{"formula": "rhombohedral MoAl5", "sg": "R-3c", "xc": "DFT (r2SCAN)", "magnetic moment [Bohr magnetons per atom]": 0.00}